Formula, Symmetry, Method, Result
monoclinic Ba3MgAu3, C2/m, r²SCAN, PDOS(EF) of barium 5d orbitals per eV per atom of Ba 0.92; PDOS(EF) of gold 5d orbitals per eV per atom of Au 0.040
tetragonal YAgAu, P4/nmm, r²SCAN, PDOS(EF) of yttrium 4d orbitals per eV per atom of Y 0.54; PDOS(EF) of silver 4d orbitals per eV per atom of Ag 0.019; PDOS(EF) of gold 5d orbitals per eV per atom of Au 0.032